ordered Mg0.5Hg0.5SnSe2 in Cmmm / r2SCAN / theoretical density 6.543 g cm⁻³ / average nearest-neighbour interatomic distance 2.854 Å
Zr2Au4Mg3 in P-3m1 / r2SCAN / theoretical density 10.07 g cm⁻³ / average nearest-neighbour interatomic distance 2.811 Å / unit cell dimension a 4.663 Å / cell length c 9.135 Å / average distance from the Mg site to the atoms in its nearest-neighbour shell 3.052 Å
Ti3NbSe8 in P-3m1 / rev-vdW-DF2 / theoretical density 5.600 g cm⁻³ / average nearest-neighbour interatomic distance 2.568 Å / unit cell dimension a 3.508 Å / cell length c 24.17 Å / mean Nb-site bond distance (CN = 6) 2.616 Å
Al2BNP2 in Cm / r2SCAN / theoretical density 2.801 g cm⁻³ / average nearest-neighbour interatomic distance 1.852 Å / unit cell dimension a 11.20 Å / b-axis lattice constant 3.367 Å / cell length c 4.867 Å / lattice parameter β (conventional cell) 114.6 degrees
AuAsF4 in Pmn2_1 / PBEsol / theoretical density 6.247 g cm⁻³ / average nearest-neighbour interatomic distance 1.960 Å / unit cell dimension a 3.066 Å / b-axis lattice constant 7.880 Å / cell length c 7.655 Å / mean Au-site bond distance (CN = 9) 2.899 Å
Bi3InS6 in R-3m, R-3m order with 0% unlike pairs / r²SCAN+D3(BJ) / theoretical density 6.180 g cm⁻³ / average nearest-neighbour interatomic distance 2.724 Å / unit cell dimension a 3.952 Å / cell length c 111.3 Å
Mg4Sn3 in Immm, at 0.5 GPa / r2SCAN / theoretical density 4.666 g cm⁻³ / average nearest-neighbour interatomic distance 3.116 Å / volume change -0.992 %
C2ZnN2 in I-42d / HSE06+D3 / theoretical density 1.858 g cm⁻³ / average nearest-neighbour interatomic distance 1.320 Å / unit cell dimension a 8.983 Å / cell length c 10.40 Å / mean Zn-site bond distance (CN = 2) 1.980 Å [experiment: C2ZnN2 (phase not stated): density = 1852 kg/m³ (298 K)]
C6H6Se6 in P2_1/c / r²SCAN+D3(BJ) / theoretical density 3.350 g cm⁻³ / average nearest-neighbour interatomic distance 1.363 Å / unit cell dimension a 8.594 Å / b-axis lattice constant 6.275 Å / cell length c 10.50 Å / lattice parameter β (conventional cell) 104.9 degrees
Pb2Te3 in P1 / r2SCAN / theoretical density 7.562 g cm⁻³ / average nearest-neighbour interatomic distance 2.973 Å / unit cell dimension a 6.474 Å / b-axis lattice constant 6.530 Å / cell length c 9.736 Å / average distance from the Pb site to the atoms in its nearest-neighbour shell 3.374 Å
Ta2PdNi3Al2 in P3m1 / r2SCAN / theoretical density 10.35 g cm⁻³ / average nearest-neighbour interatomic distance 2.461 Å / unit cell dimension a 4.065 Å / cell length c 7.832 Å / mean Ta-site bond distance (CN = 14) 2.833 Å
Mn2Li5Ga in Pbam / PBEsol / theoretical density 2.906 g cm⁻³ / average nearest-neighbour interatomic distance 2.620 Å / unit cell dimension a 5.468 Å / b-axis lattice constant 10.45 Å / cell length c 4.287 Å / mean Li-site bond distance (CN = 12) 2.837 Å
A15 V3Au, -1% uniaxial strain parallel to [001] / r2SCAN / theoretical density 10.27 g cm⁻³ / average nearest-neighbour interatomic distance 2.478 Å / shortest bond length from Au to its first coordination sphere 2.692 Å / distance from Au to its farthest first-shell neighbor 2.711 Å / mean ε_trans 0.237 %
La2NiLiGe4 in Amm2 / PBEsol / theoretical density 6.805 g cm⁻³ / average nearest-neighbour interatomic distance 2.578 Å / unit cell dimension a 4.194 Å / b-axis lattice constant 4.275 Å / cell length c 17.26 Å / mean Li-site bond distance (CN = 5) 2.493 Å
FeCuGa2 in P4/mmm / PBEsol / theoretical density 8.680 g cm⁻³ / average nearest-neighbour interatomic distance 2.534 Å / unit cell dimension a 3.947 Å / cell length c 3.179 Å / mean Cu-site bond distance (CN = 8) 2.534 Å
AuCd2SnBi in P3m1 / r2SCAN / theoretical density 9.378 g cm⁻³ / average nearest-neighbour interatomic distance 2.883 Å / unit cell dimension a 4.485 Å / cell length c 7.619 Å / average distance from the Cd site to the atoms in its nearest-neighbour shell 2.950 Å
Zr4Ag3Au5 in I4mm / r2SCAN / theoretical density 12.07 g cm⁻³ / average nearest-neighbour interatomic distance 2.869 Å / unit cell dimension a 4.969 Å / cell length c 18.65 Å / mean Zr-site bond distance (CN = 12) 3.124 Å
ordered InAs0.5Sb0.5 in Cm / r2SCAN / theoretical density 5.557 g cm⁻³ / average nearest-neighbour interatomic distance 2.700 Å
Ni5Co2Ag4 in Cm / PBEsol / theoretical density 9.994 g cm⁻³ / average nearest-neighbour interatomic distance 2.467 Å / unit cell dimension a 13.42 Å / b-axis lattice constant 3.730 Å / cell length c 5.797 Å / lattice parameter β (conventional cell) 105.1 degrees
CoBi2O6 in P-31m / r2SCAN / theoretical density 8.398 g cm⁻³ / average nearest-neighbour interatomic distance 2.118 Å / unit cell dimension a 5.465 Å / cell length c 4.380 Å / mean Bi-site bond distance (CN = 6) 2.137 Å
TaCoIrAl5 in P2, P2 order / r2SCAN / theoretical density 8.172 g cm⁻³ / average nearest-neighbour interatomic distance 2.580 Å / unit cell dimension a 5.332 Å / b-axis lattice constant 8.208 Å / cell length c 8.268 Å / lattice parameter β (conventional cell) 107.2 degrees
HfVCo2B6 in C2/m / r2SCAN / theoretical density 8.143 g cm⁻³ / average nearest-neighbour interatomic distance 1.918 Å / unit cell dimension a 17.60 Å / b-axis lattice constant 3.156 Å / cell length c 6.052 Å / lattice parameter β (conventional cell) 90.06 degrees
Ta3W4 in R3m / r2SCAN / theoretical density 18.15 g cm⁻³ / average nearest-neighbour interatomic distance 2.757 Å / unit cell dimension a 4.547 Å / cell length c 19.59 Å / average distance from the W site to the atoms in its nearest-neighbour shell 2.848 Å
MoGaF6 in Fm-3m / r2SCAN / theoretical density 3.802 g cm⁻³ / average nearest-neighbour interatomic distance 1.907 Å / unit cell dimension a 7.876 Å / mean Ga-site bond distance (CN = 6) 1.886 Å